Calculated properties

Formula	Space group	Case	Functional	Remark	Formation energy E_f [eV]
Mo4SSe3Te4	P1	neutral Mo vacancy (next to 2 S, 2 Se and 2 Te), 24-atom cell, from the pure elements	rev-vdW-DF2	doubtful: it includes the strain energy of another functional's geometry	4.01